Calculated properties

amorphous In0.61Ga0.29Si0.1Ox by r2SCAN with HSE06's shift (remark: a learned potential made the glass) => refractive index at 633 nm 1.976